Calculations on Ti2Cd (space group I4/mmm) (on the lattice of Ti2Zn) with MS0 yield a mean density of states in a window of roughly ±0.2 eV centred on E<sub>F</sub> of 0.774 states/eV per atom and a mean magnitude of the group velocity on the Fermi surface of 3.115 10⁵ m/s. Calculations on CuAu<sub>2</sub>Mg<sub>3</sub> (space group Cmmm, no. 65) with DFT-r2SCAN yield a mean density of states in a window of roughly ±0.2 eV centred on E<sub>F</sub> of 0.271 states/eV per atom. Calculations on TaMo<sub>2</sub>TiSi<sub>4</sub> (space group Pmm2, no. 25) (-3% uniaxial strain along [010]) with DFT-r2SCAN yield a mean density of states in a window of roughly ±0.2 eV centred on E<sub>F</sub> of 0.473 states/eV per atom, a strain-induced change in total energy of 9.402 meV/atom and a stress along the uniaxial loading direction (positive for tension) of -5.141 GPa. With optB86b-vdW, we obtain for SnIrSe<sub>4</sub> (space group C2/m, no. 12) (+0.8% biaxial strain in the (100) plane) a mean density of states in a window of roughly ±0.2 eV centred on E<sub>F</sub> of 0.651 states/eV per atom. Calculations on α-Sn (space group Fd-3m) (+2% biaxial strain in the (111) plane, other dimensions held) with DFT-PBEsol yield a mean density of states in a window of roughly ±0.2 eV centred on E<sub>F</sub> of 0.093 states/eV per atom, a strain-induced change in total energy of 7.545 meV/atom and a direction-averaged in-plane stress σ<sub>ip</sub> (positive for tension) of 1.817 GPa. With DFT-PBEsol, we obtain for CrB-type NiB (-3% uniaxial strain along [010]) a mean density of states in a window of roughly ±0.2 eV centred on E<sub>F</sub> of 0.300 states/eV per atom, a mean magnitude of the group velocity on the Fermi surface of 4.344 10⁵ m/s, a strain-induced change in total energy of 9.152 meV/atom and a stress along the uniaxial loading direction (positive for tension) of -12.95 GPa. Calculations on TiNbSiC (space group P63mc) with DFT-r2SCAN yield a mean density of states in a window of roughly ±0.2 eV centred on E<sub>F</sub> of 0.402 states/eV per atom. Calculations on Al<sub>4</sub>CuPd<sub>2</sub> (space group P4/mmm, no. 123) with DFT-r2SCAN yield a mean density of states in a window of roughly ±0.2 eV centred on E<sub>F</sub> of 0.270 states/eV per atom. Calculations on Ti4PtLi (space group P4/mmm) with DFT-HSE06 (remark: doubtful: it relaxed to a cell whose proportions differ from the given one's by over 8%) yield a mean density of states in a window of roughly ±0.2 eV centred on E<sub>F</sub> of 0.345 states/eV per atom. Calculations on Ru<sub>2</sub>V (space group Immm, no. 71) (+1.6% biaxial strain in the (100) plane) with MS2 yield a mean density of states in a window of roughly ±0.2 eV centred on E<sub>F</sub> of 1.283 states/eV per atom and a mean magnitude of the group velocity on the Fermi surface of 3.310 10⁵ m/s. Calculations on PtPdMg<sub>2</sub>Sr<sub>2</sub>Si<sub>4</sub> (space group C222, no. 21) (+1.5% biaxial strain in the (100) plane) with rVV10 yield a mean density of states in a window of roughly ±0.2 eV centred on E<sub>F</sub> of 0.336 states/eV per atom, a strain-induced change in total energy of 4.049 meV/atom and a direction-averaged in-plane stress σ<sub>ip</sub> (positive for tension) of 2.197 GPa. With WC, we obtain for ordered Mg<sub>0.5</sub>Zn<sub>0.5</sub>Ti (space group P4mm, no. 99) a mean density of states in a window of roughly ±0.2 eV centred on E<sub>F</sub> of 0.952 states/eV per atom and a mean magnitude of the group velocity on the Fermi surface of 2.463 10⁵ m/s.